With r2SCAN+rVV10, we obtain for a surface Al atom (bonded to 6 Al, and to Cl of the adsorbate; 0.4 Å above the adsorbate-free surface's top heavy atom) beside reacted HCl (split into Cl (on Al) and H (on Al)) on bare Al(111) (coverage 0.91 per nm²) (remark: other products may be lower) a shortest bond length Al-Al of 2.85 Å, a longest bond length Al-Al of 2.86 Å and a bond length Al-Cl (to the adsorbate) of 2.18 Å.